DFT results

Compound & Symmetry & Case & Theory & Remark & Result \\
\hline
the aqueous cleavage of the Si-O bond of Si(OH)F2-OSiH3 (a cluster model of SiO2) by acetic acid & - & 3 further explicit waters, etchant at 1 mol/L, associative path & B3LYP-D4/C-PCM & this method missed its lab check & free-energy increase ΔG at 25 °C between the two states identified by ωB97M-V as setting the barrier 78.4 kJ mol⁻¹ \\
bare W(110) & - & reaction Hthd → C11H19O2* + H* (in which further bonds part too; Hthd = 2,2,6,6-tetramethyl-3,5-heptanedione (enol)), 1.48 nm² cell, gas at 10 Pa & transition-state theory on r2SCAN+rVV10 & this method missed its lab check on sticking probabilities; other bonds change too & log10(r_net / s⁻¹) per site at 150 °C, competing reactions neglected 4.3; log10(r_net / s⁻¹) per site at 250 °C, competing reactions neglected 4.2; log10(r_net / s⁻¹) per site at 350 °C, competing reactions neglected 4.2; log10(r_net / s⁻¹) per site at 450 °C, competing reactions neglected 4.2 \\
ZrO₂ (polar orthorhombic Pca2₁) doped with Ca on 9.38% of the cation sublattice and charge-balanced by vacancies on 4.69% of O sites & - & stress-free, one quasi-random Zr29Ca3O61 cell & HSE06 on r2SCAN+rVV10 geometries & not checked against measurements; the polar phase is strongly distorted & calculated band-gap energy (counting any defect levels) 5.03 eV \\
tantalum(IV) carbide & Fm3̄m & vacancy-mediated Li diffusion, on Ta's site, paired with a vacancy of Ta & PBEsol on r2SCAN geometries & not checked against measurements; the lowest pair isn't fully relaxed; activation energies built on it missed their lab check & activation energy for migration in three dimensions 4.90 eV; highest saddle-point energy for solute jumps, relative to the most stable solute–vacancy pair 2.08 eV \\
molybdenite (moly disulfide) & P6₃/mmc & substitutional Sc impurity at the Mo site (Sc_Mo) & G0W0@r2SCAN + r2SCAN+rVV10 relaxation energies & less sure for a partly filled d or f shell; a charge may not be stable; an unsure finite-size correction; a doubtful quasiparticle; not converged with the cell's size; not checked against measurements & charge-state transition level (2-/3-) referenced to the VBM 1.53 eV \\
encounter complex in the gas-phase silyl-transfer reaction between Ta(CH₃)₃Cl₂ and Si₂H₆ yielding Ta(SiH₃)(CH₃)₃Cl and SiH₃Cl & - & singlet & PBE0-D3(BJ)//ωB97X-D3(BJ) & not checked against measurements & 298 K enthalpy referenced to the isolated reactants -9.3 kJ mol⁻¹ \\
gaseous RhCp(CO)(PF3)⁺ & - & doublet, cation of: carbonyl(cyclopentadienyl)(trifluorophosphine)rhodium & ωB97X-D3(BJ) & - & Hirshfeld spin density on the CO ligand 0.06; Hirshfeld spin population on the trifluorophosphine ligand 0.05 \\
reaction Co(Cp)* + H* → Co* + CpH* on Si-terminated CoSi2(111) & - & - & rev-vdW-DF2 & the saddle is only one stage's, and another may be higher; DFT didn't follow the whole path & Co-C bond length in the transition state (breaking bond) 2.74 angstrom; forming C-H bond distance at the TS 1.10 angstrom; transition-state imaginary-mode wavenumber with immobile slab atoms, sign dropped 57 cm⁻¹; net adsorbate charge at the transition state from Bader analysis -0.81 e; ZPE difference between transition state and initial state 0.04 eV \\
the gas-phase reaction Al(Me-amd)(C2H5)2 → Al(C2H5)2 + Me-amd & - & Me-amd: N,N'-dimethylacetamidinate & PBE0-D3(BJ) & not checked against measurements & reaction enthalpy at 298 K 482.9 kJ mol⁻¹; reaction entropy ΔS at T = 298 K and p = 1 bar 199 J/(mol K) \\
amorphous oxide with a metal composition of In:Ga:Zn = 3:1:1 & - & O atom (neighbours Zn at 1.98 Å (which has 4 O), In at 2.11 Å (5 O), In at 2.18 Å (6 O), Zn at 2.29 Å (5 O); 2.94 Å from the defect) at an O vacancy (charge +1; the missing O was bonded to 3 In; nearest metals In at 2.0 Å, In at 2.1 Å, In at 2.3 Å, In at 3.3 Å and Ga at 3.6 Å) & r2SCAN meta-GGA & not checked against measurements; a learned potential made the glass; it may ionize in a larger cell; this form is never the stable one in HSE06 & ¹⁷O isotropic hfcc -63.2 MHz; ¹⁷O HFC tensor principal value of least magnitude -55.8 MHz; ¹⁷O hyperfine tensor eigenvalue of second-largest magnitude -56.3 MHz; largest-magnitude principal value of the ¹⁷O hyperfine tensor -77.4 MHz \\
wurtzite AlN co-doped with Ca (8.33% of cation sites) and Sn (8.33% of cation sites) & - & stress-free, one quasi-random Al40Ca4Sn4N48 cell, single domain & r2SCAN meta-GGA & not checked against measurements & stress-form piezoelectric constant (e33) 1.46 C/m2; stress-form piezoelectric constant (e31) -0.60 C/m2; stress-form piezoelectric constant (e15) -0.37 C/m2; e31,f -1.09 C/m2 \\
bilayer of MoSSe (S-Mo-Se from the bottom) in AbA AcA stacking & - & sites lettered from the bottom, anions in capitals & rev-vdW-DF2 & not checked against measurements; sensitive to the choice of valence shells & total energy referenced to the AbA BaB-stacked structure 72.50 meV per unit cell; vertical separation between the closest atomic planes of neighboring layers 3.667 angstrom \\
aqueous species PbF(H₂O)₃⁺ & - & distorted seesaw, singlet & ωB97M-V/SMD//B3LYP-D4 with no outer waters & - & Wiberg index for the lead–fluorine bond 0.46; minimum lead–water Wiberg bond index 0.20; highest Wiberg bond index (WBI) between Pb and a coordinated water molecule 0.25 \\
alpha-Al2O3 & R-3c & Ir on Al's site, net spin 0 μB at charge 0 and 1 μB at charge -1 & DD-r2SCAN & such values missed their lab check & photoluminescence linewidth at 0 K for recombination of a valence-band hole with the defect in charge state -1 0.83 eV \\
Sc3PbC & Pm-3m & r2SCAN structure & HSE06 + Boltzmann transport with a constant relaxation time & the same calculation in r2SCAN missed its lab check on Hall coefficients for a constant mean free path & ordinary RH (295 K, B → 0) -4.35 ×10⁻¹⁰ m³/C \\
CuAu-ordered Ga₀.₅Al₀.₅As & - & interstitial Ta (Taᵢ), an ordered alloy & DD-RSH-CAM & a lower state may be missing; this method missed its lab check on levels & emission FWHM at room temperature for electron capture in charge state +2 0.23 eV \\
aqueous equilibrium [TaO(OH)4(H2O)]⁻ + C2H2O4 ⇌ [Ta(C2O4)(OH)4]⁻ + 2 H2O & - & ligand, in any protonation state: oxalate & PBE0-D3(BJ)/SMD//B3LYP-D4 with 12 explicit outer waters & not checked against measurements, and ωB97M-V/SMD's mean absolute error on binding constants is 1.8 log units & log Keq at 25 °C 15.1 \\
bare Rh(111) & - & O atom (bonded to H and O) of intact adsorbed H2O2, coverage 1.01 per nm² & r2SCAN+rVV10 & at best metastable, as a reacted form is lower & d(O–H) 0.99 angstrom; bond distance R(O–O) 1.46 angstrom; perpendicular height above the outermost heavy atom of the adsorbate-free substrate 2.9 angstrom \\
gas-phase reaction YCl3(AsH3) → YCl3 + AsH3 & - & - & PBE0-D3(BJ) & not checked against measurements & bond dissociation enthalpy (BDE) at 298 K 72.1 kJ mol⁻¹; reaction entropy ΔSr (298 K, 1 bar) 130 J/(mol K) \\
moly disilicide & I4/mmm & free-standing (110) slab, 0.45 nm thick,, 2 atomic layers & PBEsol on rescaled r2SCAN geometries & not checked against measurements & energy ΔE above the bulk crystalline phase (T = 0 K) 0.879 eV atom⁻¹; excess energy normalized by the nominal surface area at 0 K 2.40 J/m^2 \\
vanadium on W's site in free-standing monolayer WS2 (2H) under 2% biaxial compression & - & - & rev-vdW-DF2 & a lower bound, as the guest's own compounds aren't counted; not checked against measurements & energy of formation when neutral, tungsten-rich, taking vanadium from its bcc crystal 0.01 eV; energy of formation when neutral, sulfur-rich, taking vanadium from its bcc crystal -2.44 eV \\
amorphous carbon-doped silicon oxide (SiCOH) with a methyl/Si molar ratio of one third (represented by Si₃₀C₁₀O₅₅H₃₀) & - & reaction Si-O + HF → Si-F + H-O of one molecule with one Si-O bond, at one 1.63 Å bond picked for a low product, with the attacked Si bonded to 3 O and 1 C, and the leaving O to 2 Si at an angle of 151° to the bond & transition-state theory on r2SCAN+rVV10 & not checked against measurements; the glass is a bond-switching model; may be several orders of magnitude too high; no tunnelling or back reaction & log10 of the reaction rate constant k in s⁻¹ at 25 °C, starting from the molecular precursor state beside the bond 0.0; log₁₀ k_eff (effective rate per bond in s⁻¹, equilibrium with 1 bar gas, 25 °C) -5.9 \\
diffusion of hydrogen atoms through the body-centred cubic molybdenum lattice & - & - & r2SCAN meta-GGA & this method missed its lab check & energy of H in the substitutional position above its ground-state configuration there 2.03 eV; energy of the H interstitial relative to the lowest-energy H configuration there 0.00 eV \\
(Sc, Li) co-doped anatase TiO₂ (1 Sc_Ti + 1 Li_i in 8 f.u.) & - & lowest arrangement found, stress-free, space group P1, the ideal anatase cell's axes a ≤ b, single domain at 0 K and fixed strain & DFT (PBEsol) & the same calculation in r2SCAN+rVV10 missed its lab check; functionals disagree over twofold along one direction; functionals give different space groups; the cell is polar, so this may be a frozen ferroelectric's response & smallest principal value of the zero-frequency dielectric tensor 25.3; intermediate principal static relative permittivity 75.9; static dielectric constant κ along the highest-permittivity principal axis 118 \\